Calculated properties

Crystal, Symmetry, System, experiment, Functional, Calculated Eg^dir [eV]
NaTaN₂, R-3m, +3% equibiaxial strain in (0001), -, r2SCAN meta-GGA, 2.065
Zr₃TiO₆Se₂, Pm, -, -, HSE06 hybrid DFT, 2.126
YScSi₂O₇, C2, under +5.4% shear between [010] and [100], -, GW (G0W0 from PBE), 7.555
NaLuSe₂, R-3m, -, -, r2SCAN meta-GGA, 3.402
wurtzite BeS, -, under an applied pressure of 10 GPa, -, GW (G0W0 from LDA), 6.766
Hf2ZrTiO8, P-4m2, -, -, HSE06 hybrid DFT, 3.736
CuAlAsCl, R3m, +2.4% equibiaxial strain in (0001), -, HSE03, 2.191
rock-salt PbTe, Fm-3m, -, "smallest direct gap 0.32 eV (rocksalt, 300 K)", HSE06@PBE, 0.974